r2SCAN gives the (Y_{Zr}–C_{O}) defect complex in ordered Hf0.5Zr0.5O2 (Pc) (polar orthorhombic phase, Hf and Zr in alternate (001) planes, charge -1, on the O site with 2 Hf at 2.13 to 2.25 Å and 2 Zr at 2.13 to 2.26 Å) (remark: such values missed their lab check, which had only other elements) an initial-state Hf 4f binding-energy shift from the perfect crystal (one atom 2.6 Å from the defect's centre) of -0.86 eV, an initial-state Zr 3d binding-energy shift from the perfect crystal (one atom 2.6 Å from the defect's centre) of -0.96 eV, an initial-state Hf 4f binding-energy shift from the perfect crystal (one atom 2.9 Å from the defect's centre) of -0.44 eV and an initial-state Hf 4f binding-energy shift from the perfect crystal (one atom 5.0 Å from the defect's centre) of 0.45 eV.

HSE06 predicts that an interstitial H atom near the interface of a SiO2 layer on Ge(001) (0.4 Å into the amorphous SiO2 from interface 2, bonded to 1 O at charge +1, bonded to 1 O at charge -1) (remark: one site in one model; one charge is only metastable; the H stays a proton, with its electrons on the stack's own atoms; this method missed its lab check) has a transition level above valence band of Ge (+1/0) of 0.96 eV, a transition level below conduction band of Ge (+1/0) of -0.29 eV, a transition level above valence band of amorphous SiO2 (+1/0) of 4.71 eV and a transition level below conduction band of amorphous SiO2 (+1/0) of 2.76 eV.

r2SCAN on r2SCAN+rVV10 geometries predicts that an N atom (bonded to 2 C and Hf, and to Si of the surface; one of 2 alike) of intact adsorbed HfCp(NMe2)3 on beta-Si3N4 (0001) (clean surface) (coverage 0.67 per nm²) (remark: the surface is metastable, as it has a lower form; partly dissociated, with a bond stretched by over 18%; at best metastable, as a reacted form is lower) has a Bader charge of N (ground state) of -1.50 e, a Bader charge of N (with the core hole, counting its charge) of -1.32 e and an adsorbate's gain of Bader electrons with the core hole (which overstates the charge transfer) of 0.21.

collision-limit rate theory on r2SCAN-D4//ωB97X-D3(BJ) predicts that the gas-phase formation of ZrH4 and SiH3F from ZrH3F and SiH4 via ligand exchange (remark: not checked against measurements; no saddle was found, and the real rate may be far lower) has a log10 of an upper bound on the rate constant in cm³ molecule⁻¹ s⁻¹ (100 °C, high-pressure limit) of -28.2, a log10 of an upper bound on the rate constant in cm³ molecule⁻¹ s⁻¹ (200 °C, high-pressure limit) of -24.2, a log10 of an upper bound on the rate constant in cm³ molecule⁻¹ s⁻¹ (300 °C, high-pressure limit) of -21.6 and a log10 of an upper bound on the rate constant in cm³ molecule⁻¹ s⁻¹ (400 °C, high-pressure limit) of -19.7.

RPBE//rev-vdW-DF2 gives WOCl4 on Si-terminated tetragonal WSi2(112) with 12.1 preadsorbed O atoms per nm² (1.24 nm² cell) (remark: may include a further rebuilding of the surface; a rough estimate, and no saddle) an energy to press the molecule through the layer, relative to the gas of 2.50 eV.

r2SCAN on HSE06 geometries predicts that Al on Sn's site next to Ta on Sn's site in rutile SnO2 (P42/mnm) (charge +1, spin 1/2, about Cs symmetry, nucleus: O with 1 Al at 1.93 Å and 2 Sn at 2.10 Å, 2.7 Å from the atom with the most spin, mean of 2 alike) (remark: in a test radical the isotropic part was over 25% off the all-electron value) has an isotropic ¹⁷O hyperfine coupling a of -10.3 MHz and an axial ¹⁷O hyperfine coupling b (A∥ = a + 2b) of -12.4 MHz.

r2SCAN+rVV10 predicts that the reaction Si-F + H2S → Si-SH + HF of one molecule with one Si-F bond in fluorosilicate glass (SiOF) with 7% F (modelled as Si36F8O68) (at one 1.58 Å bond picked for a low transition state, with the attacked Si bonded to 1 F and 3 O, and the leaving F to 1 Si) (remark: not checked against measurements; the glass is a bond-switching model) has an energy of the molecule beside the bond before it reacts (relative to the free gas and the empty glass) of -0.49 eV.

ωB97M-V/SMD//B3LYP-D4 predicts that the Zr(OSiH3)2(OH)-OSiH3 + HF2⁻ reaction in water (Zr–O bond breaking, Zr silicate cluster model) (3 further explicit waters, etchant at 1 mol/L, a path on which the metal first binds the new group) (remark: this method missed its lab check; includes the metal's uptake of water; the metal may hold too few waters; forms with a further bridge, which can be much lower, were left out) has an electronic energy of the third intermediate relative to the separated reactants (with the bond whole and a new group other than water on the metal) of -161.1 kJ/mol, an electronic energy of the fourth transition state relative to the separated reactants (Zr-O breaks) of -126.9 kJ/mol and an electronic energy of the product complex relative to the separated reactants of -161.6 kJ/mol.

optB88-vdW//rev-vdW-DF2 gives the reaction 2 MoCl4(g) + 2 N2H4(g) → Mo2N(s) + 3/2 N2(g) + 8 HCl(g) (remark: this method missed its lab check, putting depositions too far uphill) an electronic reaction energy of -0.20 eV, a reaction free energy with each gas at 1 bar (200 °C) of -4.32 eV, a reaction free energy with each gas at 1 bar (300 °C) of -4.98 eV and a reaction free energy with each gas at 1 bar (400 °C) of -5.66 eV.

r2SCAN gives N on O's site near the interface of SiO2 on Si(001) (0.3 Å into the Si from interface 2, at a site bonded to 2 Si) (remark: one site in one model; includes a wider rearrangement of the stack; its depth differs with its charge; the same calculation in HSE06 missed its lab check) an effective correlation energy U (charge 0) of 0.52 eV.

PBEsol predicts that randomly distributed Ti_Si substitutional defects in TiSi (Pnma) (6.2 per 100 lattice sites, or 12% of the Si sites, begun with parallel moments) (remark: relaxed without spin) has a mean size of an atom's magnetic moment of 0.00 μB and a largest size of an atom's magnetic moment of 0.02 μB.

r2SCAN+rVV10 predicts that the reaction O-H* + SiBr4 → O-SiBr3* + HBr (first ligand exchange) on (-111) surface of monoclinic HfO2, hydroxylated with 2.3 terminal and 2.3 bridging OH per nm² (1.31 nm² cell) (remark: so low a frequency is only rough) has a lower bound on the transition state's imaginary frequency of 33 cm-1.

rev-vdW-DF2 gives CHCN on the Al/Cu-terminated (101) facet of the θ phase of CuAl2 a net Bader charge on the adsorbate of -1.40 e, a work function change on adsorption (one adsorbate per 1.41 nm²) of -0.09 eV and a highest harmonic wavenumber of the adsorbate of 3057 cm-1.

PBEsol predicts that the band of the antisymmetric deformation of CH3 bonded to two Mo and Pt (mixed with the antisymmetric deformation of CH3 bonded to Pt; the higher in wavenumber of 2 such; one mode per cell) at the reacting site after the step Pt(MeCp)Me3 → Pt(MeCp)Me2* + Me* on clean (110) surface of molybdenum (1.1 nm² cell) (remark: not checked against measurements; other bonds also changed, which the equation doesn't show; the product may have lower forms) has an infrared intensity (per cell, field normal to the surface) of 0.3 km/mol.

harmonic transition-state theory on r2SCAN+rVV10//rev-vdW-DF2 predicts that the reaction Rh(EtCp)(chd)* + O* → Rh(cyclo[C(CHCH3)CHCHCHCH])(chd)* + OH* on Rh(100) (chd: 1,3-cyclohexadiene) (remark: the same calculation in rev-vdW-DF2 missed its lab check on barriers) has a log10 of the forward rate constant in s⁻¹ (200 °C, per site at unit coverages) of 3.3, a log10 of the forward rate constant in s⁻¹ (300 °C, per site at unit coverages) of 4.9 and a log10 of the forward rate constant in s⁻¹ (400 °C, per site at unit coverages) of 6.1.

B3LYP-D4/C-PCM predicts that the SiH(OH)2-NHSiH3 cluster (model of silicon nitride) at the second transition state of aqueous Si-N cleavage by OH⁻ with N(CH3)4⁺ (3 further explicit waters, etchant at 1 mol/L, its parts already together, associative path; at this point: Si-N breaks and 2 H transfers) has a Si-N distance (bond to the leaving group) of 1.989 Å and a magnitude of the imaginary frequency of 1076 cm-1.